DFT results

## gas-phase reaction InEt2(hmds) → InHEt(hmds) + C2H4, hmds: bis(trimethylsilyl)amido
transition-state theory on CCSD(T)//PBE0-D3(BJ) results
remark: not checked against measurements
log10 of the high-pressure rate constant in s⁻¹ (200 °C): -7.3
log10 of the high-pressure rate constant in s⁻¹ (300 °C): -3.7
log10 of the high-pressure rate constant in s⁻¹ (400 °C): -1.2

## the gas-phase reaction GaH2(OiPr) → GaH + iPrOH
transition-state theory on ωB97M(2)//PBE0-D3(BJ) results
remark: not checked against measurements
log10 of the high-pressure rate constant in s⁻¹ (200 °C): -13.0
log10 of the high-pressure rate constant in s⁻¹ (300 °C): -8.3
log10 of the high-pressure rate constant in s⁻¹ (400 °C): -5.1

## gas-phase reaction Mo(OEt)4 → MoH(OEt)3 + MeCHO
transition-state theory on ωB97M(2)//ωB97M-V results
remark: not checked against measurements; the saddle lies below the separated products
log10 of the high-pressure rate constant in s⁻¹ (200 °C): -1.0
log10 of the high-pressure rate constant in s⁻¹ (300 °C): 1.5
log10 of the high-pressure rate constant in s⁻¹ (400 °C): 3.2

## gas-phase reaction Hf(NiPr2)(OMe)3 → HfH(OMe)3 + iPrN=CMe2
transition-state theory on r²SCAN-D4//PBE0-D3(BJ) results
remark: not checked against measurements; the saddle lies below the separated products
log10 of the high-pressure rate constant in s⁻¹ (200 °C): -4.6
log10 of the high-pressure rate constant in s⁻¹ (300 °C): -1.5
log10 of the high-pressure rate constant in s⁻¹ (400 °C): 0.7

## the gas-phase reaction Si(NHMe)4 → SiH(NHMe)3 + HN=CH2
transition-state theory on ωB97M-V//PBE0-D3(BJ) results
remark: not checked against measurements
log10 of the high-pressure rate constant in s⁻¹ (200 °C): -23.9
log10 of the high-pressure rate constant in s⁻¹ (300 °C): -17.4
log10 of the high-pressure rate constant in s⁻¹ (400 °C): -12.9

## gas-phase reaction Al(NEtMe)3 → Al(NHMe)(NEtMe)2 + C2H4
transition-state theory on ωB97M-V//PBE0-D3(BJ) results
remark: not checked against measurements
log10 of the high-pressure rate constant in s⁻¹ (200 °C): -18.1
log10 of the high-pressure rate constant in s⁻¹ (300 °C): -12.6
log10 of the high-pressure rate constant in s⁻¹ (400 °C): -8.7

## gas-phase reaction Zr(vinyl)(OMe)3 → ZrH(OMe)3 + C2H2
transition-state theory on PBE0-D3(BJ) results
remark: not checked against measurements
log10 of the high-pressure rate constant in s⁻¹ (200 °C): -9.1
log10 of the high-pressure rate constant in s⁻¹ (300 °C): -5.1
log10 of the high-pressure rate constant in s⁻¹ (400 °C): -2.3

## gas-phase reaction BH2(OiPr) → BH3 + Me2CO
transition-state theory on ωB97M-V//PBE0-D3(BJ) results
remark: not checked against measurements; the saddle lies below the separated products
log10 of the high-pressure rate constant in s⁻¹ (200 °C): -6.3
log10 of the high-pressure rate constant in s⁻¹ (300 °C): -2.7
log10 of the high-pressure rate constant in s⁻¹ (400 °C): -0.2

## the gas-phase reaction SiH3Et → SiH2 + C2H6
transition-state theory on CCSD(T)//PBE0-D3(BJ) results
remark: not checked against measurements
log10 of the high-pressure rate constant in s⁻¹ (200 °C): -18.3
log10 of the high-pressure rate constant in s⁻¹ (300 °C): -12.7
log10 of the high-pressure rate constant in s⁻¹ (400 °C): -8.7

## the gas-phase reaction AsH2(NEt2) → AsH + HNEt2
transition-state theory on ωB97M(2)//PBE0-D3(BJ) results
remark: not checked against measurements; the products need a change of spin
log10 of the high-pressure rate constant in s⁻¹ (200 °C): -6.0
log10 of the high-pressure rate constant in s⁻¹ (300 °C): -2.7
log10 of the high-pressure rate constant in s⁻¹ (400 °C): -0.3

## gas-phase reaction PH2(OEt) → PH3 + MeCHO
transition-state theory on ωB97M-V//PBE0-D3(BJ) results
remark: not checked against measurements
log10 of the high-pressure rate constant in s⁻¹ (200 °C): -22.4
log10 of the high-pressure rate constant in s⁻¹ (300 °C): -16.1
log10 of the high-pressure rate constant in s⁻¹ (400 °C): -11.7

## gas-phase reaction Zr(NMe2)3(OtBu) → Zr(NMe2)3(OH) + Me2C=CH2
transition-state theory on CCSD(T)//PBE0-D3(BJ) results
remark: not checked against measurements
log10 of the high-pressure rate constant in s⁻¹ (200 °C): -15.9
log10 of the high-pressure rate constant in s⁻¹ (300 °C): -10.7
log10 of the high-pressure rate constant in s⁻¹ (400 °C): -7.0

## gas-phase reaction SnH3(OH) → SnH2 + H2O
transition-state theory on CCSD(T)//PBE0-D3(BJ) results
remark: not checked against measurements
log10 of the high-pressure rate constant in s⁻¹ (200 °C): -9.3
log10 of the high-pressure rate constant in s⁻¹ (300 °C): -5.3
log10 of the high-pressure rate constant in s⁻¹ (400 °C): -2.6

## gas-phase reaction Al(NiPr2)3 → Al(NHiPr)(NiPr2)2 + propene
transition-state theory on r²SCAN-D4//PBE0-D3(BJ) results
remark: not checked against measurements
log10 of the high-pressure rate constant in s⁻¹ (200 °C): -16.0
log10 of the high-pressure rate constant in s⁻¹ (300 °C): -11.0
log10 of the high-pressure rate constant in s⁻¹ (400 °C): -7.4

## the gas-phase reaction InH2(OMe) → InH + MeOH
transition-state theory on CCSD(T)//PBE0-D3(BJ) results
remark: not checked against measurements
log10 of the high-pressure rate constant in s⁻¹ (200 °C): -6.1
log10 of the high-pressure rate constant in s⁻¹ (300 °C): -2.7
log10 of the high-pressure rate constant in s⁻¹ (400 °C): -0.3

## gas-phase reaction ZnH(NH2) → Zn + NH3
transition-state theory on CCSD(T)//PBE0-D3(BJ) results
remark: not checked against measurements
log10 of the high-pressure rate constant in s⁻¹ (200 °C): -15.8
log10 of the high-pressure rate constant in s⁻¹ (300 °C): -10.7
log10 of the high-pressure rate constant in s⁻¹ (400 °C): -7.1

## gas-phase reaction PH2(SMe) → PH + MeSH
transition-state theory on r²SCAN-D4//PBE0-D3(BJ) results
remark: not checked against measurements; the saddle lies below the separated products; the products need a change of spin
log10 of the high-pressure rate constant in s⁻¹ (200 °C): -9.9
log10 of the high-pressure rate constant in s⁻¹ (300 °C): -5.8
log10 of the high-pressure rate constant in s⁻¹ (400 °C): -2.9

## gas-phase reaction Sn(NEtMe)4 → SnH(NEtMe)3 + MeN=CHMe
transition-state theory on PBE0-D3(BJ) results
remark: not checked against measurements
log10 of the high-pressure rate constant in s⁻¹ (200 °C): -10.4
log10 of the high-pressure rate constant in s⁻¹ (300 °C): -6.3
log10 of the high-pressure rate constant in s⁻¹ (400 °C): -3.4

## gas-phase reaction Si(NMe2)3(NEtMe) → Si(NHMe)(NMe2)3 + C2H4
transition-state theory on PBE0-D3(BJ) results
remark: not checked against measurements
log10 of the high-pressure rate constant in s⁻¹ (200 °C): -18.2
log10 of the high-pressure rate constant in s⁻¹ (300 °C): -12.7
log10 of the high-pressure rate constant in s⁻¹ (400 °C): -8.8

## gas-phase reaction GaH2(NCO) → GaH + HNCO
transition-state theory on CCSD(T)//PBE0-D3(BJ) results
remark: not checked against measurements
log10 of the high-pressure rate constant in s⁻¹ (200 °C): -14.0
log10 of the high-pressure rate constant in s⁻¹ (300 °C): -9.2
log10 of the high-pressure rate constant in s⁻¹ (400 °C): -5.7

## gas-phase reaction TeHPh → Te + C6H6
transition-state theory on CCSD(T)//PBE0-D3(BJ) results
remark: not checked against measurements; the products need a change of spin
log10 of the high-pressure rate constant in s⁻¹ (200 °C): -2.2
log10 of the high-pressure rate constant in s⁻¹ (300 °C): 0.5
log10 of the high-pressure rate constant in s⁻¹ (400 °C): 2.3

## gas-phase reaction Be(OiPr)2 → BeH(OiPr) + Me2CO
transition-state theory on PBE0-D3(BJ) results
remark: not checked against measurements; the saddle lies below the separated products
log10 of the high-pressure rate constant in s⁻¹ (200 °C): -4.8
log10 of the high-pressure rate constant in s⁻¹ (300 °C): -1.6
log10 of the high-pressure rate constant in s⁻¹ (400 °C): 0.6

## the gas-phase reaction SbH2Et → SbH + C2H6
transition-state theory on ωB97M(2)//PBE0-D3(BJ) results
remark: not checked against measurements; the products need a change of spin
log10 of the high-pressure rate constant in s⁻¹ (200 °C): -6.6
log10 of the high-pressure rate constant in s⁻¹ (300 °C): -3.0
log10 of the high-pressure rate constant in s⁻¹ (400 °C): -0.5

## gas-phase reaction Pb(OMe)2 → PbH(OMe) + HCHO
transition-state theory on ωB97M-V results
remark: not checked against measurements; the saddle lies below the separated products
log10 of the high-pressure rate constant in s⁻¹ (200 °C): -0.9
log10 of the high-pressure rate constant in s⁻¹ (300 °C): 1.6
log10 of the high-pressure rate constant in s⁻¹ (400 °C): 3.4

## gas-phase reaction Si(NEtMe)4 → Si(NHMe)(NEtMe)3 + C2H4
transition-state theory on ωB97M(2)//PBE0-D3(BJ) results
remark: not checked against measurements
log10 of the high-pressure rate constant in s⁻¹ (200 °C): -19.0
log10 of the high-pressure rate constant in s⁻¹ (300 °C): -13.4
log10 of the high-pressure rate constant in s⁻¹ (400 °C): -9.4

## gas-phase reaction Ti(NMe2)3(NiPr2) → Ti(NHiPr)(NMe2)3 + propene
transition-state theory on r²SCAN-D4//PBE0-D3(BJ) results
remark: not checked against measurements
log10 of the high-pressure rate constant in s⁻¹ (200 °C): -16.5
log10 of the high-pressure rate constant in s⁻¹ (300 °C): -11.3
log10 of the high-pressure rate constant in s⁻¹ (400 °C): -7.6

## gas-phase reaction GaH3 → GaH + H2
transition-state theory on ωB97M-V//PBE0-D3(BJ) results
remark: not checked against measurements
log10 of the high-pressure rate constant in s⁻¹ (200 °C): -12.6
log10 of the high-pressure rate constant in s⁻¹ (300 °C): -7.9
log10 of the high-pressure rate constant in s⁻¹ (400 °C): -4.6

## gas-phase reaction SnH3Cl → SnH2 + HCl
transition-state theory on CCSD(T)//PBE0-D3(BJ) results
remark: not checked against measurements
log10 of the high-pressure rate constant in s⁻¹ (200 °C): -8.3
log10 of the high-pressure rate constant in s⁻¹ (300 °C): -4.4
log10 of the high-pressure rate constant in s⁻¹ (400 °C): -1.6

## gas-phase reaction Zr(OMe)3(OtBu) → Zr(OH)(OMe)3 + Me2C=CH2
transition-state theory on PBE0-D3(BJ) results
remark: not checked against measurements
log10 of the high-pressure rate constant in s⁻¹ (200 °C): -14.0
log10 of the high-pressure rate constant in s⁻¹ (300 °C): -9.2
log10 of the high-pressure rate constant in s⁻¹ (400 °C): -5.8

## the gas-phase reaction TeH(NEtMe) → Te + HNEtMe
transition-state theory on PBE0-D3(BJ) results
remark: not checked against measurements; the products need a change of spin
log10 of the high-pressure rate constant in s⁻¹ (200 °C): -1.4
log10 of the high-pressure rate constant in s⁻¹ (300 °C): 1.1
log10 of the high-pressure rate constant in s⁻¹ (400 °C): 2.9

## the gas-phase reaction GeCl3(NiPr2) → GeHCl3 + iPrN=CMe2
transition-state theory on PBE0-D3(BJ) results
remark: not checked against measurements
log10 of the high-pressure rate constant in s⁻¹ (200 °C): -15.0
log10 of the high-pressure rate constant in s⁻¹ (300 °C): -10.0
log10 of the high-pressure rate constant in s⁻¹ (400 °C): -6.6

## gas-phase reaction GeH3(NHMe) → GeH4 + HN=CH2
transition-state theory on r²SCAN-D4//PBE0-D3(BJ) results
remark: not checked against measurements
log10 of the high-pressure rate constant in s⁻¹ (200 °C): -23.4
log10 of the high-pressure rate constant in s⁻¹ (300 °C): -17.1
log10 of the high-pressure rate constant in s⁻¹ (400 °C): -12.6